Calculated properties

Calculations on B20 RhGe with r2SCAN (remark: doubtful: the average over energy may be far from the value at the Fermi level itself, and can even change the other way) yield a density of states within about 0.2 eV of the Fermi level of 0.247 states/eV per atom.